At the PBEsol ΔSCF on r²SCAN+rVV10 geometries level, a surface Ti atom (bonded to 8 Si, and to O of the adsorbate; level with the adsorbate-free surface's top heavy atom; one of 2 alike) beside intact adsorbed HCOOH on clean (001)-oriented C54 TiSi2 surface (coverage 0.64 × 10¹⁴ cm⁻²) (remark: its lab check passed, but had no case like this; the thin slab distorts; the surface is metastable, as it has a lower form) shows a Ti 2p3/2 BE shift from the substrate signal of 0.51 eV. According to r2SCAN, interstitial C in 4H-SiC (P63mc) (4H polytype, charge -2, C1 symmetry, local vibrational mode: the 2nd highest of 2) has a harm. freq. of 1037 cm-1, a harmonic wavenumber ν̃ with the defect's carbon-12 atom replaced by carbon-13 of 1025 cm-1 and a harmonic wavenumber for ¹²C → ¹³C substitution at a site 1.47 Å from the C atom of the defect of 1020 cm-1. At the r²SCAN+rVV10 level, a surface Zr atom (bonded to 7 O, and to O of the adsorbate; 1.2 Å below the adsorbate-free surface's top heavy atom) beside the adsorbed product of the step OH* + MeSO3H → O3SMe* + H2O on hydroxylated monoclinic ZrO2(-111), with 4.5 bridging OH per nm² (coverage 0.75 per nm²) (remark: the product may have lower forms) shows a smallest bond length d(Zr–O) of 2.14 Å, a longest Zr–O bond length of 2.36 Å and a Zr–O bond length to the adsorbate of 2.65 Å. At the r²SCAN+rVV10 level, an inhibitor layer of (dimethylamino)trimethylsilane (bound by SiMe3(NMe2) → SiC5H14N* + ½ H2) on pristine TiN(100) (1.78 nm² supercell) (remark: this method missed its lab check on layers' densities and losses; its electronic state is in doubt; this layer may not form) shows a saturation uptake per unit area, until sites run out or further molecules gain over 0.5 eV less than the first of 2.2 molecules per nm². According to optB86b-vdW on r²SCAN geometries, a neutral vacant Hf site in cubic hafnium nitride (HfN) (Fm-3m) (remark: not checked against measurements) has a formation energy relative to bulk Hf of 1.97 eV. At the r2SCAN level, a stack of monoclinic ZrO2(010) between TiN(001) electrodes with 5.5 more O per nm² (remark: one small model of the interface) shows a number of electrons gained by the electrode per unit interface area from Bader analysis of -6.19 per nm². According to PBEsol, Ce-substituted Hf0.5Zr0.5O2 with the tetragonal P42/nmc structure and an Ce cation fraction of 25% (zero external stress, random alloy modelled by one Hf12Zr12Ce8O64 SQS) (remark: the same calculation in r2SCAN+rVV10 missed its lab check) has a mean static relative permittivity at constant strain of 54.5, an ε_min^S (static, smallest principal value) of 25.4, an intermediate principal static dielectric constant (strain-clamped) of 61.0 and a largest principal static dielectric constant at fixed strain of 77.2. According to PBEsol on HSE06 geometries, a vacant Al site in sapphire (alumina) (charge -2, spin 1/2, about C1 symmetry, nucleus: O with 4 Al at 1.86 to 2.04 Å, 2.5 Å from the atom with the most spin) (remark: the sign means little, as η is near 1) has a ¹⁷O C_Q of -0.97 MHz. According to LC-ωPBE-D3(BJ)/SMD//B3LYP-D4, the Zn-O bond-breaking reaction between HCl and Zn(OH)(H2O)2-OGa(OH)2(H2O) in water (model cluster for oxides of In, Ga, Zn or Sn, including IGZO and ITO) (reactants plus 3 explicit H2O, preformed etchant complex conc. 1 M, incoming group attaches to the metal first) (remark: this method missed its lab check; the metal has fewer neighbors than in many solids, so may react far more easily than its film; the metal may hold too few waters; ωB97M-V's barriers on metals are below measured ones; forms with a further bridge, which can be much lower, were left out) has a Gibbs free energy barrier at 25 °C (largest rise from the reactants or any preceding minimum) of 27.9 kJ mol⁻¹ and a log10 of the pseudo-first-order Eyring rate constant per bond in s⁻¹ at 25 °C and 1 mol/L preassociated etchant of 7.9. At the transition-state theory on r²SCAN+rVV10 level, the reaction N-H* + Ru(EtCp)2 → N-Ru(EtCp)* + EtCpH (Ru(EtCp)2 = bis(ethylcyclopentadienyl)ruthenium) at a full inhibitor layer of benzoic acid (bound by PhCOOH + NH2* → C7H5O2* + NH3; 4.3 per nm²), less one molecule per cell, on amorphous Si3N4 with 4.3 NH2 and 4.3 NH per nm² (1.16 nm² cell, gas at 10 Pa) (remark: not checked against measurements; from a constrained structure, not a true saddle; its edge-sharing tetrahedra may be unusually reactive; one patch of a glass that a learned potential made; the final products' energy is unknown; the slab has a lower form; with estimated vibrations) shows a lg(r_net / s⁻¹) per site, competing pathways excluded, T = 150 °C of -56.2, a lg(r_net / s⁻¹) per site, competing pathways excluded, T = 250 °C of -45.8 and a lg(r_net / s⁻¹) per site, competing pathways excluded, T = 350 °C of -38.6. According to RPBE, the Σ3 (55-1)/(117)[1-10] asymmetric tilt grain boundary in fluorite NiSi2 (remark: not checked against measurements; the cut leaves faces that lie above the crystal's plain ones) has an ideal work of separation of 1.74 J/m^2. According to B2GP-PLYP-D3(BJ)//ωB97X-D3(BJ), gaseous C6F5 (name: pentafluorophenyl radical) has an adiabatic electron affinity of 3.21 eV. At the LDA level, oxygen-deficient monoclinic HfO2 (P21/c) with Al at a cation fraction of 6.25%, compensating vacancies at 1.56% of the oxygen positions and plane-by-plane dopant filling of contiguous cation planes normal to the polar cell's b axis (Hf30Al2O63 supercell, cell shape and volume relaxed to zero stress) (remark: not checked against measurements) shows a direction-averaged optical permittivity of 4.87. According to HSE06, Cl on O's site in amorphous InGaZnO4 of low density (4.75 g/cm³) (at an O site originally bonded to Ga at 1.81 Å, In at 2.05 Å, In at 2.21 Å) (remark: a learned potential made the glass; not checked against measurements; one site in one model; may include the glass's own relaxation; the ion has left its site, so it's more like an interstitial near a neutral vacancy) has a charge-state transition level (+/-) under the CBM of 0.24 eV. According to r²SCAN+rVV10, vacancy-compensated Ho-doped Hf0.5Zr0.5O2 (monoclinic, P21/c) with 6.25% Ho on cation sites and 1.56% vacancies on O sites (zero external stress, random alloy modelled by one Hf15Zr15Ho2O63 SQS) (remark: not checked against measurements) has a min(a_pc, b_pc, c_pc) of 5.147 Å, a median of the three pseudocubic lattice parameters of 5.209 Å and a largest of the three pseudocubic cell lengths of 5.309 Å. According to r²SCAN + Boltzmann transport with a constant mean free path, orthorhombic InLa2Ni2 (Pbam) (geometry optimized at the r²SCAN level, axis convention c < a < b) (remark: this method missed its lab check; so anisotropic that a polycrystal's value can lie far from the mean) has an ordinary Hall coefficient R_0 at 295 K in a weak field parallel to a (negative for electron-like carriers) of 1.40 ×10⁻¹⁰ m³/C, an ordinary R_H at 295 K (H ∥ b, low-field limit, negative if electron-like) of -1.31 ×10⁻¹⁰ m³/C, an ordinary weak-field Hall coefficient at 295 K with the field along the c axis (negative for electron-like carriers) of -10.6 ×10⁻¹⁰ m³/C and an orientationally averaged weak-field ordinary Hall coefficient at 295 K of -3.49 ×10⁻¹⁰ m³/C. According to DD-PBE0 on HSE06 geometries, Sn on Si's site next to interstitial O in α-quartz SiO2 (P3221) (charge +2, spin 1, about C1 symmetry, nucleus: Si with 4 O at 1.56 to 1.92 Å, 2.77 Å from the atom with the most spin) (remark: the isotropic part lacks core polarization) has a ²⁹Si isotropic hyperfine coupling constant of -7.53 MHz and an axial spin-dipolar term b of the ²⁹Si A-tensor (A∥ = a_iso + 2b) of -2.65 MHz. According to transition-state theory on rev-vdW-DF2//r²SCAN+rVV10, the reaction AcOH → OAc* + H* (by O-H scission; AcOH = acetic acid) on amorphous TiO2 surface bearing 4.1 OH groups per nm² (1.46 nm² supercell, gas pressure 10 Pa) (remark: this method missed its lab check on sticking probabilities; one patch of a glass that a learned potential made; with estimated vibrations) has a log10 k_fwd (k_fwd in s⁻¹, adsorbed reactant) at 250 °C of 10.8. According to r2SCAN, an O atom (bonded to 1 In, 1 Ga and 2 Zn; 2.75 Å from the defect) at interstitial H (charge -1; as H on metal; nearest metals Zn at 1.6 Å, Zn at 1.7 Å, In at 2.6 Å, Ga at 2.9 Å and Zn at 3.2 Å) in amorphous InGaZnO_x (In/Ga/Zn molar ratio 2/1/1) (remark: such values missed their lab check; a learned potential made the glass; usually not the lowest form at this charge; includes a lasting rearrangement of the glass; the sign means little, as η is near 1) has an oxygen-17 quadrupolar coupling C_Q of -1.87 MHz and an asymmetry η_Q of the quadrupole coupling tensor of 0.94. At the r²SCAN+rVV10 level, H2S adsorbed on the bare a-HfO2 surface (a = amorphous) (molecular adsorption, coverage 0.84 nm⁻²) (remark: not checked against measurements; one small patch, and a learned potential made the glass; at best metastable, as a reacted form is lower in r2SCAN+rVV10) shows an adsorption energy, negative when adsorption is favourable of -1.12 eV. According to HSE06-D3(BJ)//r²SCAN+rVV10, the reaction PH3(g) → PH2* + H* (dissociative adsorption) at the two atoms of one dimer (bare Ge and bare Ge) on clean Ge(001)-(2×1) under −1.5% biaxial strain (2.48 nm² surface cell) (remark: r2SCAN+rVV10 missed its lab check on barriers) has a forward reaction barrier from the adsorbed state of 1.01 eV, an apparent activation energy (TS relative to the separated reactants) of -0.14 eV and a reverse activation energy of 1.47 eV. According to r²SCAN-D4//PBE0-D3(BJ), the gas-phase reaction GaF3(CO) → GaF3 + CO (remark: this method missed its lab check) has a bond dissociation energy at 298 K (as an enthalpy) of 53.5 kJ mol⁻¹. At the r²SCAN ΔSCF on r²SCAN+rVV10 geometries level, a surface Si atom (bonded to 2 H and 2 Si; 0.1 Å above the adsorbate-free surface's top heavy atom) beside reacted AlHMe2 (inserted into a surface Si-Si bond) on H-terminated Si(100)-(2×1) (one H per dimer atom) (coverage 0.85 × 10¹⁴ cm⁻²) (remark: its lab check passed, but had no case like this; other products may be lower) shows a Si 2p3/2 binding energy (referenced to the vacuum level of the adsorbate-free surface, calibrated to one measured line) of 104.77 eV, a Si 2p3/2 BE shift from the substrate signal of 0.92 eV, an initial-state Si 2p3/2 chemical shift referenced to the substrate signal of 0.48 eV and a final-state component of the Si 2p3/2 CLS (referenced to the substrate line) of 0.44 eV. According to r²SCAN+rVV10, the etch reaction LaF3(s) + 2 N2H4(g) → LaF3(N2H4)2(g) of LaF3 (bulk) (P-3c1) has a total reaction energy per atom removed of 2.44 eV. At the HSE06 on r²SCAN geometries level, SnO2 (P42/mnm) with a substitutional antimony concentration of 1.1×10²¹ cm⁻³ (4.17% of the tin positions) (periodically repeated neutral dopants, lattice constants fixed at the undoped r2SCAN values, no SOC) (remark: not checked against measurements) shows a dopant scattering strength for electrons 1.50 eV from the band edge at scattering vector 0.65 Å⁻¹, as rms matrix element times cell volume of 100 eV Å³. At the r²SCAN+rVV10 level, the reaction MoCl5 → MoCl4* + Cl* at a full inhibitor layer of acetic acid (bound by AcOH → C2H3O2* + ½ H2; 7.2 per nm²), less one molecule per cell, on bare Pt(111) surface (1.67 nm² supercell) (remark: not checked against measurements; the inhibitors move aside, over an unknown barrier) shows an apparent barrier (transition state vs. separated reactants) of -0.22 eV, a change in transition-state energy due to the inhibitor (inhibited − uninhibited, most favorable site on each) of 2.88 eV and an energy change of reaction from isolated reactants to adsorbed products of -0.25 eV. According to ωB97M(2)//PBE0-D3(BJ), the gas-phase reaction Sn(acnac)2 → Sn(acnac) + acnac (acnac: 4-methylamino-3-penten-2-onato) (remark: not checked against measurements) has a bond dissociation energy at 298 K (as an enthalpy) of 335.6 kJ mol⁻¹. According to PBEsol + Boltzmann transport, fcc Cu(110) with a thin melt-quenched SiO2 overlayer (film areal density 39×10¹⁴ cm⁻², averaged over 2 structural models, A = 108 Å²) (remark: the same calculation in r2SCAN missed its lab check; a learned potential made the layer) has a diffuse scattering fraction 1 - p (0 for specular scattering) of 0.354, a resistivity size-effect coefficient per surface, Δρ × t, thick-film limit, average over current directions of 4.64 μΩ cm nm, a (ρ − ρ_bulk)·d per surface of a thick film, current parallel to [1-10] of 4.43 μΩ cm nm and a (ρ − ρ_bulk)·d per surface of a thick film, current parallel to [001] of 4.86 μΩ cm nm. According to DD-RSH-CAM, substitutional Y on the Hf site in triclinic ordered Hf0.5Zr0.5O2 (P-1) (ordered phase of the alloy) (remark: this method missed its lab check) has a charge-state transition level (+/-) referenced to the VBM of 1.55 eV and a charge-state transition level (+/-) under the CBM of 4.97 eV. At the HSE06 on r²SCAN geometries level, an O atom (bonded to 2 Ga and 1 Zn; 2.67 Å from the defect) at interstitial H (charge -1; as H on metal; nearest metals Zn at 1.7 Å, Zn at 1.7 Å, Ga at 2.8 Å, Ga at 3.0 Å and Ga at 3.4 Å) in amorphous In-Ga-Zn oxide (In:Ga:Zn = 1:3:2) (remark: such values missed their lab check; a learned potential made the glass; usually not the lowest form at this charge) shows an oxygen-17 quadrupolar coupling C_Q of 6.31 MHz. According to r2SCAN, antipolar orthorhombic (Pbca) ZrO2 with Gd on 12.5% of the cation sites, Si on 6.25% of the cation sites and compensating vacancies on 3.12% of the O sites (stress-free, one quasi-random Zr26Gd4Si2O62 cell) (remark: not checked against measurements) has a min(a_pc, b_pc, c_pc) of 5.096 Å, a median of the three pseudocubic lattice parameters of 5.147 Å and a largest of the three pseudocubic cell lengths of 5.277 Å. At the ωB97X-D3(BJ) level, the gas-phase abstraction CuCl + SiCl3 → Cu + SiCl4 shows an entropy change from separated reactants to the transition state on the doublet potential energy surface at 298 K and 1 bar of -151.4 J/(mol K) and a ΔE_ZPE (doublet TS minus separated reactants) of 2.4 kJ mol⁻¹.